Simulation summary

HSE06 on r2SCAN geometries run on amorphous InGaZnO4 generated with a cooling rate of 3 K/ps, O atom (bonded to 1 In, 2 Ga and 1 Zn; 3.28 Å from the defect) at interstitial H (charge -1; as H on metal; nearest metals Zn at 1.6 Å, Ga at 2.0 Å, Zn at 2.2 Å, Zn at 2.8 Å and Ga at 2.9 Å) (remark: such values missed their lab check; a learned potential made the glass; usually not the lowest form at this charge) finished: ¹⁷O NMR quadrupolar coupling parameter C_Q = -3.76 MHz